{"compound": "SrPb2Te3", "space_group": "Immm", "method": "PET-MAD-S 1.6 (machine-learned potential)", "formation enthalpy [eV/atom]": -1.03}
{"compound": "SrScCuTe3", "space_group": "Cmcm", "method": "r2SCAN", "formation enthalpy [eV/atom]": -1.31}
{"compound": "monoclinic As5Mo4P", "space_group": "No. 8", "method": "r2SCAN", "formation enthalpy [eV/atom]": -0.29}
{"compound": "W2SeTe3", "space_group": "Pmc21", "method": "r2SCAN+rVV10", "formation enthalpy [eV/atom]": -0.20}
{"compound": "tetragonal Al2Cr3MoV6", "space_group": "No. 107", "method": "SevenNet-l3i5 (machine-learned potential)", "formation enthalpy [eV/atom]": -0.12}
{"compound": "cubic Al2OSc6", "space_group": "No. 225", "method": "HSE06", "formation enthalpy [eV/atom]": -0.93}
{"compound": "rhombohedral AlO6ScY2", "space_group": "No. 148", "method": "MACE-MPA-0 (machine-learned potential)", "formation enthalpy [eV/atom]": -3.51}
{"compound": "orthorhombic AsCu3Te4", "space_group": "No. 31", "method": "r2SCAN+SOC", "remark": "doubtful: it includes the strain energy of another functional's geometry", "formation enthalpy [eV/atom]": -0.05}
{"compound": "Hf2CuGa", "space_group": "Fm-3m", "method": "HSE06", "formation enthalpy [eV/atom]": -0.29}
{"compound": "trigonal C4Si3Ti", "space_group": "No. 156", "method": "HSE06", "remark": "doubtful: it includes the strain energy of another functional's geometry", "formation enthalpy [eV/atom]": -0.26}
{"compound": "trigonal F6Mn2Sn", "space_group": "No. 162", "method": "r2SCAN", "formation enthalpy [eV/atom]": -2.67}
{"compound": "orthorhombic LiSSeTl", "space_group": "No. 24", "method": "optB88-vdW", "remark": "doubtful: it includes the strain energy of another functional's geometry", "formation enthalpy [eV/atom]": -0.69}
{"compound": "Zn3HgSSe3", "space_group": "Pm", "method": "MACE-MPA-0 (machine-learned potential)", "formation enthalpy [eV/atom]": -0.58}
{"compound": "rhombohedral SSn5Te4", "space_group": "No. 166", "method": "r2SCAN", "remark": "doubtful: it includes the strain energy of another functional's geometry", "formation enthalpy [eV/atom]": -0.27}
{"compound": "Hg2Zn3Se2STe2", "space_group": "Cm", "method": "r2SCAN", "formation enthalpy [eV/atom]": -0.51}
{"compound": "tetragonal FeIrLaSi2", "space_group": "No. 119", "method": "BLYP", "remark": "doubtful: it includes the strain energy of another functional's geometry", "formation enthalpy [eV/atom]": -0.67}